Q: What does r2SCAN give for Ti2ZnSn in I4/mmm?
A: The Im ε$_{inter}$ at ħω = 0.5 eV is 43, the Im ε$_{inter}$ at ħω = 0.75 eV is 23, the Im ε$_{inter}$ at ħω = 1 eV is 19, the Im ε$_{inter}$ at ħω = 1.25 eV is 21, the Im ε$_{inter}$ at ħω = 1.5 eV is 21 and the Im ε$_{inter}$ at ħω = 2 eV is 18.

Q: What does r2SCAN give for Al$_{4}$PtRhSr$_{2}$ in Amm2?
A: The Im ε$_{inter}$ at ħω = 0.5 eV is 55, the Im ε$_{inter}$ at ħω = 0.75 eV is 42, the Im ε$_{inter}$ at ħω = 1 eV is 25, the Im ε$_{inter}$ at ħω = 1.25 eV is 21, the Im ε$_{inter}$ at ħω = 1.5 eV is 15 and the Im ε$_{inter}$ at ħω = 2 eV is 8.1.

Q: What does r2SCAN give for Zn$_{6}$Ca$_{5}$ in Cmmm?
A: The Im ε$_{inter}$ at ħω = 3 eV is 3.2 and the Im ε$_{inter}$ at ħω = 5 eV is 3.9.

Q: What does r²SCAN+rVV10 give for NiNb$_{2}$Se$_{4}$S$_{2}$ in C2/m?
A: The Im ε$_{inter}$ at ħω = 3 eV is 9.2 and the Im ε$_{inter}$ at ħω = 5 eV is 11.

Q: What does r2SCAN give for AuIr$_{2}$Sc$_{3}$ in P4/mmm?
A: The Im ε$_{inter}$ at ħω = 0.5 eV is 47, the Im ε$_{inter}$ at ħω = 0.75 eV is 43, the Im ε$_{inter}$ at ħω = 1 eV is 47, the Im ε$_{inter}$ at ħω = 1.25 eV is 32, the Im ε$_{inter}$ at ħω = 1.5 eV is 20 and the Im ε$_{inter}$ at ħω = 2 eV is 10.

Q: What does r2SCAN give for GdNi4B in P6/mmm?
A: The Im ε$_{inter}$ at ħω = 3 eV is 11 and the Im ε$_{inter}$ at ħω = 5 eV is 7.1.

Task: estimate the r2SCAN result for Cu$_{4}$YLa in Immm.
Answer: Im ε$_{inter}$ at ħω = 3 eV 10 and Im ε$_{inter}$ at ħω = 5 eV 4.6

Q: What does r2SCAN give for Rh$_{2}$Cr in I4/mmm?
A: The Im ε$_{inter}$ at ħω = 3 eV is 24 and the Im ε$_{inter}$ at ħω = 5 eV is 5.9.

Task: estimate the r2SCAN result for YMg4Zn2 in P42/mnm.
Answer: Im ε$_{inter}$ at ħω = 0.5 eV 127, Im ε$_{inter}$ at ħω = 0.75 eV 75, Im ε$_{inter}$ at ħω = 1 eV 41, Im ε$_{inter}$ at ħω = 1.25 eV 37, Im ε$_{inter}$ at ħω = 1.5 eV 33 and Im ε$_{inter}$ at ħω = 2 eV 17

Q: What does r2SCAN give for Ga$_{2}$Ir$_{5}$La$_{2}$ in R$\bar{3}$m?
A: The Im ε$_{inter}$ at ħω = 3 eV is 12 and the Im ε$_{inter}$ at ħω = 5 eV is 7.7.

Q: What does r2SCAN give for GaCuAg$_{2}$Se$_{4}$ in I$\bar{4}$?
A: The Im ε$_{inter}$ at ħω = 0.5 eV is 35, the Im ε$_{inter}$ at ħω = 0.75 eV is 26, the Im ε$_{inter}$ at ħω = 1 eV is 9.9, the Im ε$_{inter}$ at ħω = 1.25 eV is 4.8, the Im ε$_{inter}$ at ħω = 1.5 eV is 2.4 and the Im ε$_{inter}$ at ħω = 2 eV is 0.91.

Task: estimate the r2SCAN result for IrV$_{11}$ in Immm.
Answer: Im ε$_{inter}$ at ħω = 3 eV 23 and Im ε$_{inter}$ at ħω = 5 eV 8.5

Task: estimate the r2SCAN result for IrSc$_{3}$ in Pnma.
Answer: Im ε$_{inter}$ at ħω = 3 eV 12 and Im ε$_{inter}$ at ħω = 5 eV 7.8

Q: What does r2SCAN give for Pt$_{3}$Si in P2$_{1}$/m?
A: The Im ε$_{inter}$ at ħω = 3 eV is 11 and the Im ε$_{inter}$ at ħω = 5 eV is 8.5.

Q: What does r2SCAN give for Ag3Cd4 in Immm?
A: The Im ε$_{inter}$ at ħω = 3 eV is 8.0 and the Im ε$_{inter}$ at ħω = 5 eV is 1.7.

Task: estimate the r2SCAN result for Rh$_{3}$HfY$_{2}$ in P$\bar{3}$m1.
Answer: Im ε$_{inter}$ at ħω = 0.5 eV 73, Im ε$_{inter}$ at ħω = 0.75 eV 34, Im ε$_{inter}$ at ħω = 1 eV 24, Im ε$_{inter}$ at ħω = 1.25 eV 18, Im ε$_{inter}$ at ħω = 1.5 eV 14 and Im ε$_{inter}$ at ħω = 2 eV 11